First-principles data

bare TiN(100), diethylzinc adsorbed on a full inhibitor layer of butanethiol (bound by BuSH → C4H9S* + ½ H2; 5.6 per nm²), less one molecule per cell,, 1.78 nm² cell | optB88-vdW//r2SCAN+rVV10 (remark: not checked against measurements; the reference layer relaxed to a lower form) | molecular E_ads, negative for exothermic adsorption: -0.64 eV